- Sc₂Ir (#139), (001) surface: PBE surface energy 0.97 J/m^2
- ScPtGa (#62): r2SCAN magnetic moment per atom 0.00 μB per atom
- AgCuO₂ (#12): r2SCAN density 7.03 g/cm^3, energy of cohesion 3.59 eV per atom, density of states at the Fermi level 0.153 per eV per atom
- heazlewoodite (nickel subsulfide): PBE formation energy per atom -0.37 eV per atom; vs experiment: formation enthalpy -0.412 eV/atom (298 K, H2-H2S equilibrium)